wurtzite GaN (P63mc), Ca on Ga's site next to Sn on Ga's site, charge +1, spin 1/2, about C1 symmetry, nucleus: N with 3 Ga at 1.95 to 1.99 Å and 1 Ca at 2.24 Å, with the most spin by HSE06 -> ¹⁴N HFC principal value Aii (lowest in magnitude) -7.12 MHz, intermediate-magnitude principal value of the ¹⁴N hyperfine tensor -7.17 MHz, ¹⁴N HFC tensor principal value of greatest magnitude 101 MHz, core-polarization correction to the ¹⁴N Fermi-contact hyperfine coupling -36.6 MHz
AlN, Re at the Al position (Re_Al), charge -1, spin 5/2, about C3v symmetry, nucleus: N with 3 Al at 1.85 Å and 1 Re at 2.09 Å, 2.09 Å from the atom with the most spin by HSE06 -> ¹⁴N HFC principal value Aii (lowest in magnitude) 0.21 MHz, intermediate-magnitude principal value of the ¹⁴N hyperfine tensor 0.21 MHz, ¹⁴N HFC tensor principal value of greatest magnitude -1.73 MHz, core-polarization correction to the ¹⁴N Fermi-contact hyperfine coupling -0.93 MHz
h-BN, B-H pair (B_N–Hᵢ), at the measured lattice, charge 0, spin 1/2, about Cs symmetry, nucleus: N with 3 B at 1.45 Å, 3.26 Å from the atom with the most spin, mean of 2 alike by HSE06 -> ¹⁴N HFC principal value Aii (lowest in magnitude) 1.35 MHz, intermediate-magnitude principal value of the ¹⁴N hyperfine tensor 1.39 MHz, ¹⁴N HFC tensor principal value of greatest magnitude 3.86 MHz, core-polarization correction to the ¹⁴N Fermi-contact hyperfine coupling -0.69 MHz